According to r2SCAN+rVV10, a 3-atom Rh nanocluster on the (100) face of Si0.5Ge0.5 (2×1 reconstruction, each dimer atom bearing one hydrogen atom) (lowest-energy isomer located, incl. any surface reaction) (remark: an atom lies within the surface; it reacts with the surface, and a lower structure may well be missing) has a shortest Rh-Rh distance in the cluster of 2.72 Å, a nearest-neighbour distance to surface H of 1.70 Å, a net atomic charge summed over the cluster, Bader method of -2.60 e, a cluster-projected net spin moment, Hirshfeld scheme of 0.3 μ_B and an adhesion energy from a single-point free-cluster reference at the supported geometry (positive if bound) of 11.56 eV. At the r2SCAN+rVV10 level, Rh4 cluster adsorbed on monolayer MoTe2 (minimum-energy piled-up or vertical arrangement) shows a shortest Rh-Rh distance in the cluster of 2.40 Å, a nearest-neighbour distance to surface Te of 2.48 Å, a net atomic charge summed over the cluster, Bader method of -0.80 e, a cluster-projected net spin moment, Hirshfeld scheme of 1.6 μ_B and an adhesion energy from a single-point free-cluster reference at the supported geometry (positive if bound) of 7.80 eV. At the r2SCAN+rVV10 level, a 3-atom Rh cluster on bare GaAs(110) (lowest form found, including any reaction with the surface) (remark: an atom lies within the surface; it reacts with the surface, and a lower structure may well be missing; the program warned about an electronic state) shows a shortest Rh-Rh distance in the cluster of 2.73 Å, a nearest-neighbour distance to surface As of 2.29 Å, a net atomic charge summed over the cluster, Bader method of -1.32 e, a cluster-projected net spin moment, Hirshfeld scheme of 0.4 μ_B and an adhesion energy from a single-point free-cluster reference at the supported geometry (positive if bound) of 11.61 eV. According to r2SCAN+rVV10, Rh6 cluster on freestanding monolayer MoS2 with one in 16 top S atoms missing (lowest-energy flat-lying configuration) has a shortest Rh-Rh distance in the cluster of 2.45 Å, a nearest-neighbour distance to surface S of 2.15 Å, a net atomic charge summed over the cluster, Bader method of 0.54 e, a cluster-projected net spin moment, Hirshfeld scheme of 2.9 μ_B and an adhesion energy from a single-point free-cluster reference at the supported geometry (positive if bound) of 11.99 eV. According to r2SCAN+rVV10, a 5-atom Rh cluster on bare GaN(10-10) (lowest heaped or upright form) has a shortest Rh-Rh distance in the cluster of 2.42 Å, a nearest-neighbour distance to surface N of 2.19 Å, a net atomic charge summed over the cluster, Bader method of 0.14 e, a cluster-projected net spin moment, Hirshfeld scheme of 4.8 μ_B and an adhesion energy from a single-point free-cluster reference at the supported geometry (positive if bound) of 8.44 eV. At the r2SCAN+rVV10 level, a 5-atom Rh cluster on W(110) (lowest heaped or upright form) shows a shortest Rh-Rh distance in the cluster of 2.52 Å, a nearest-neighbour distance to surface W of 2.41 Å, a net atomic charge summed over the cluster, Bader method of -2.12 e, a cluster-projected net spin moment, Hirshfeld scheme of 0.0 μ_B and an adhesion energy from a single-point free-cluster reference at the supported geometry (positive if bound) of 17.29 eV. According to r2SCAN+rVV10, a 3-atom rhodium cluster supported on β-Si3N4(10-10) bearing 4.5 NH2 and 4.5 NH per square nanometre (lowest-energy flat-lying configuration) (remark: may include a change of the surface itself; the flat form isn't level) has a shortest Rh-Rh distance in the cluster of 2.37 Å, a nearest-neighbour distance to surface N of 2.12 Å, a net atomic charge summed over the cluster, Bader method of -0.35 e, a cluster-projected net spin moment, Hirshfeld scheme of 2.8 μ_B and an adhesion energy from a single-point free-cluster reference at the supported geometry (positive if bound) of 3.33 eV. At the r2SCAN+rVV10 level, a 3-atom Rh cluster adsorbed on H-passivated Si(100)-2×1, one H bonded to every dimer atom (lowest-energy isomer located, incl. any surface reaction) (remark: an atom lies within the surface; it reacts with the surface, and a lower structure may well be missing) shows a shortest Rh-Rh distance in the cluster of 2.86 Å, a nearest-neighbour distance to surface H of 2.18 Å, a cluster-projected net spin moment, Hirshfeld scheme of 0.4 μ_B and an adhesion energy from a single-point free-cluster reference at the supported geometry (positive if bound) of 12.97 eV. According to r2SCAN+rVV10, a 4-atom Rh cluster on bare NiAl(110) (lowest heaped or upright form) has a shortest Rh-Rh distance in the cluster of 2.44 Å, a nearest-neighbour distance to surface Al of 2.38 Å, a net atomic charge summed over the cluster, Bader method of -2.31 e, a cluster-projected net spin moment, Hirshfeld scheme of 1.5 μ_B and an adhesion energy from a single-point free-cluster reference at the supported geometry (positive if bound) of 8.98 eV. At the r2SCAN+rVV10 level, 3-atom Rh nucleus on an Ir(111) substrate (minimum-energy piled-up or vertical arrangement) shows a shortest Rh-Rh distance in the cluster of 2.31 Å, a nearest-neighbour distance to surface Ir of 2.46 Å, a net atomic charge summed over the cluster, Bader method of 0.17 e, a cluster-projected net spin moment, Hirshfeld scheme of 1.3 μ_B and an adhesion energy from a single-point free-cluster reference at the supported geometry (positive if bound) of 8.00 eV. According to r2SCAN+rVV10, a 5-atom Rh cluster on monolayer 1T-SnS2 (lowest flat-lying form) (remark: the flat form isn't level) has a shortest Rh-Rh distance in the cluster of 2.55 Å, a nearest-neighbour distance to surface S of 2.18 Å, a net atomic charge summed over the cluster, Bader method of 0.83 e, a cluster-projected net spin moment, Hirshfeld scheme of 0.9 μ_B and an adhesion energy from a single-point free-cluster reference at the supported geometry (positive if bound) of 10.69 eV. At the r2SCAN+rVV10 level, an Rh_4 cluster adsorbed on the α-cristobalite SiO2(101) surface at a coverage of 4.9 single silanols/nm² (lowest-energy flat-lying configuration) shows a shortest Rh-Rh distance in the cluster of 2.30 Å, a nearest-neighbour distance to surface O of 2.18 Å, a net atomic charge summed over the cluster, Bader method of 0.05 e, a cluster-projected net spin moment, Hirshfeld scheme of 3.9 μ_B and an adhesion energy from a single-point free-cluster reference at the supported geometry (positive if bound) of 1.74 eV. At the r2SCAN+rVV10 level, Rh2 cluster adsorbed on clean alpha-MoO3(010) (minimum-energy piled-up or vertical arrangement) (remark: an atom lies within the surface) shows a shortest Rh-Rh distance in the cluster of 2.64 Å, a nearest-neighbour distance to surface O of 1.97 Å, a net atomic charge summed over the cluster, Bader method of 1.47 e, a cluster-projected net spin moment, Hirshfeld scheme of 1.7 μ_B and an adhesion energy from a single-point free-cluster reference at the supported geometry (positive if bound) of 5.18 eV. At the r2SCAN+rVV10 level, Rh_3/InP(110) (clean surface) (lowest-energy isomer located, incl. any surface reaction) (remark: an atom lies within the surface; it reacts with the surface, and a lower structure may well be missing) shows a shortest Rh-Rh distance in the cluster of 2.76 Å, a nearest-neighbour distance to surface P of 2.21 Å, a net atomic charge summed over the cluster, Bader method of -0.81 e, a cluster-projected net spin moment, Hirshfeld scheme of 0.5 μ_B and an adhesion energy from a single-point free-cluster reference at the supported geometry (positive if bound) of 12.67 eV. According to r2SCAN+rVV10, Rh2 cluster adsorbed on monolayer MoSe2 (lowest-energy flat-lying configuration) has a shortest Rh-Rh distance in the cluster of 2.97 Å, a nearest-neighbour distance to surface Se of 2.29 Å, a net atomic charge summed over the cluster, Bader method of 0.09 e, a cluster-projected net spin moment, Hirshfeld scheme of 1.4 μ_B and an adhesion energy from a single-point free-cluster reference at the supported geometry (positive if bound) of 4.44 eV. According to r2SCAN+rVV10, 3-atom Rh nucleus on a Pt(111) substrate (minimum-energy piled-up or vertical arrangement) (remark: includes a change of the slab's own moment; the heaped form may be barely stable, or a saddle; its magnetic state differs between methods) has a shortest Rh-Rh distance in the cluster of 2.41 Å, a nearest-neighbour distance to surface Pt of 2.49 Å, a net atomic charge summed over the cluster, Bader method of 0.49 e, a cluster-projected net spin moment, Hirshfeld scheme of 4.9 μ_B and an adhesion energy from a single-point free-cluster reference at the supported geometry (positive if bound) of 6.45 eV. At the r2SCAN+rVV10 level, the Rh_5 cluster on fluorinated α-Al2O3(0001) (15.3 bridging F/nm²) (lowest-energy flat-lying configuration) (remark: the flat form isn't level) shows a shortest Rh-Rh distance in the cluster of 2.32 Å, a nearest-neighbour distance to surface F of 3.13 Å, a net atomic charge summed over the cluster, Bader method of 0.11 e, a cluster-projected net spin moment, Hirshfeld scheme of 6.9 μ_B and an adhesion energy from a single-point free-cluster reference at the supported geometry (positive if bound) of 0.59 eV. According to DFT (PBEsol), Rh_5 on clean Ta-terminated θ-TaN(0001) (minimum-energy piled-up or vertical arrangement) has a shortest Rh-Rh distance in the cluster of 2.53 Å, a nearest-neighbour distance to surface Ta of 2.45 Å, a net atomic charge summed over the cluster, Bader method of -2.80 e, a cluster-projected net spin moment, Hirshfeld scheme of 0.0 μ_B and an adhesion energy from a single-point free-cluster reference at the supported geometry (positive if bound) of 20.53 eV. At the DFT (PBEsol) level, Rh_4/RuO2(110) (clean surface) (lowest-energy flat-lying configuration) (remark: the slab's magnetism may be an artefact; its magnetic state differs between methods) shows a shortest Rh-Rh distance in the cluster of 2.36 Å, a nearest-neighbour distance to surface O of 1.98 Å, a net atomic charge summed over the cluster, Bader method of 1.17 e, a cluster-projected net spin moment, Hirshfeld scheme of 0.0 μ_B and an adhesion energy from a single-point free-cluster reference at the supported geometry (positive if bound) of 8.27 eV. According to r2SCAN+rVV10, Rh_5/TiN(100) (clean surface) (lowest-energy flat-lying configuration) has a shortest Rh-Rh distance in the cluster of 2.63 Å, a nearest-neighbour distance to surface N of 1.93 Å, a net atomic charge summed over the cluster, Bader method of -1.55 e, a cluster-projected net spin moment, Hirshfeld scheme of 0.0 μ_B and an adhesion energy from a single-point free-cluster reference at the supported geometry (positive if bound) of 12.99 eV. According to r2SCAN+rVV10, 6-atom Rh nucleus on a Cu(111) substrate (minimum-energy piled-up or vertical arrangement) has a shortest Rh-Rh distance in the cluster of 2.51 Å, a nearest-neighbour distance to surface Cu of 2.45 Å, a net atomic charge summed over the cluster, Bader method of -0.48 e, a cluster-projected net spin moment, Hirshfeld scheme of 7.2 μ_B and an adhesion energy from a single-point free-cluster reference at the supported geometry (positive if bound) of 11.35 eV.